The reaction Y-O-H* + SiCl4 → Y-O-SiCl3* + HCl (next cycle's ligand exchange; following O-H* + YCp3 → O-Y(C5H5)2* + CpH and then O-Y(C5H5)2* + H2O → O-Y(C5H5)(OH)* + CpH and then O-Y(C5H5)(OH)* + H2O → O-Y(OH)2* + CpH; the grafted Y is bonded to three O and one OH of the surface) on α-cristobalite SiO$_{2}$(101) with a single-silanol density of 4.9 nm⁻² (computational cell spanning 1.63 nm^2) was studied in r2SCAN+rVV10 (remark: a surface group had already gained or lost an atom, unlike in the equation; the starting fragment isn't quite the equation's), where its length of the new Si-O bond in the product equals 1.57 Å.